Computed values

methylated a-SiO2 slab modeling SiOCH, bearing 2.8 Si-CH3 groups and 1.4 OH groups per nm², (cyclopentadienyl)trimethoxohafnium adsorbed, 1.45 nm² cell by transition-state theory on ωB97M-V//r²SCAN+rVV10 (remark: not checked against measurements; one patch of a glass that a learned potential made; the slab may have a lower form) → Arrhenius Ea for molecular desorption at 250 °C 1.10 eV, 150 °C rate constant for desorption as the intact molecule, as log10(k/s⁻¹) 8.5, 250 °C rate constant for desorption as the intact molecule, as log10(k/s⁻¹) 11.1, 350 °C rate constant for desorption as the intact molecule, as log10(k/s⁻¹) 12.7
amorphous Si3N4 film surface with NH2 and NH site densities of 4.3 and 4.3 nm⁻², respectively, bis(tert-butylimido)bis(dimethylamido)molybdenum adsorbed on a full inhibitor layer of acetic acid (bound by AcOH + NH2* → C2H3O2* + NH3; 4.3 per nm²), less one molecule per cell,, 1.16 nm² cell by transition-state theory on rev-vdW-DF2//r²SCAN+rVV10 (remark: not checked against measurements; one patch of a glass that a learned potential made; the slab has a lower form; with estimated vibrations) → Arrhenius Ea for molecular desorption at 250 °C 0.72 eV, 150 °C rate constant for desorption as the intact molecule, as log10(k/s⁻¹) 11.1, 250 °C rate constant for desorption as the intact molecule, as log10(k/s⁻¹) 12.7